Relaxed structures from a DFT study of Si2H6 adsorbed on Si-terminated HfSi(210) (axes b < c < a)

They can include metastable forms and reference structures, such as a clean host or a free molecule. Learned potentials proposed many of the starting structures, and made any amorphous part.

A slab (H6Hf24Si26), relaxed in rev-vdW-DF2 with the first 20 atoms held:
56
Lattice="11.48 0 0 -4.7718 9.3161 0 0 0 25" pbc="T T F"
Si 0.788 1.233 6
Si 4.815 4.577 6
Si -1.598 5.891 6
Si 2.429 9.235 6
Hf 9.566 1.217 6.156
Hf 3.223 2.393 6.156
Hf 7.18 5.875 6.156
Hf 0.837 7.051 6.156
Hf 6.514 2.595 6.669
Hf 0.172 3.771 6.669
Hf 4.129 7.253 6.669
Hf -2.214 8.428 6.669
Si 4.923 0.411 6.825
Si 8.95 3.754 6.825
Si 2.537 5.069 6.825
Si 6.564 8.412 6.825
Si 2.329 3.303 8.543
Si 7.395 4.618 8.543
Si -0.057 7.961 8.543
Si 5.009 9.276 8.543
Hf 2.303 9.264 8.748
Hf 0.751 1.107 8.75
Hf 4.677 4.601 8.759
Hf -1.646 5.763 8.764
Hf 4.03 1.332 9.236
Hf 9.177 2.493 9.23
Hf 1.649 6.004 9.233
Hf 6.792 7.142 9.243
Si 6.454 2.515 9.35
Si 0.087 3.767 9.361
Si 4.069 7.181 9.364
Si -2.306 8.414 9.367
Si -0.175 2.079 11.236
Hf 7.381 4.529 11.186
Hf -0.134 7.984 11.174
Hf 4.998 9.191 11.187
Hf 2.252 3.319 11.309
Si 4.992 3.279 11.301
Si -2.534 6.745 11.353
Si 2.584 7.973 11.352
Hf 6.777 1.232 11.621
Hf -0.803 4.75 11.642
Hf 1.6 0.136 11.707
Hf 4.37 5.879 11.675
Si 4.086 1.138 12.023
Si 1.552 5.89 12.006
Si 9.064 2.54 12.059
Si 6.666 7.197 12.055
H 1.169 0.589 13.621
H 4.241 5.571 13.64
Si 1.569 2.151 13.744
Si 3.295 4.262 13.759
H 0.28 2.62 14.368
H 4.332 3.419 14.446
H 2.411 4.821 14.839
H 2.51 1.947 14.9
